Calculated properties

Calculations on sigma-Ta2Al in No. 136 (-0.5% uniaxial strain along [110]) with MACE-MPA-0 (machine-learned potential) yield a strain energy per atom of 0.308 meV/atom and an applied uniaxial stress (σ > 0 for tension) of -1.143 GPa.